Simulation summary

Formula & Space group & Method & Remark & B/G & Speed of sound (longitudinal) [km s⁻¹] & v_t [km s⁻¹] & v_m [km s⁻¹] & Debye characteristic temperature [K] & Theoretical minimum κ_L [W/(m K)] \\
\hline
Cu3TeS3F & R3m & r²SCAN & - & 3.27 & 4.41 & 2.05 & 2.31 & 260 & 0.68 \\
BaCu8P4 & I4/m & r²SCAN & metallic, and in good metals electrons carry most of the heat & 2.50 & 4.92 & 2.51 & 2.82 & 339 & 0.90 \\
Mg4InBi & P4/mmm & r²SCAN & metallic, and in good metals electrons carry most of the heat & 1.43 & 4.23 & 2.54 & 2.81 & 280 & 0.58 \\
Y₂Pt₉Sn & P4/mmm, tetragonal & r²SCAN & metallic, and in good metals electrons carry most of the heat & 2.76 & 4.17 & 2.06 & 2.31 & 269 & 0.70 \\
YSc2Se & Cmcm & r²SCAN & metallic, and in good metals electrons carry most of the heat & 1.46 & 5.34 & 3.19 & 3.53 & 369 & 0.80 \\
LaNi2Cu & R-3m & r²SCAN & - & 3.52 & 4.30 & 1.95 & 2.20 & 262 & 0.73 \\
Mg₆Ir₂Pt & P3̄m1, trigonal & r²SCAN & metallic, and in good metals electrons carry most of the heat & 1.96 & 4.46 & 2.46 & 2.74 & 321 & 0.81 \\
Sc6Ru7Ga16 & Fm-3m & r²SCAN & metallic, and in good metals electrons carry most of the heat & 2.17 & 5.36 & 2.86 & 3.20 & 377 & 0.97 \\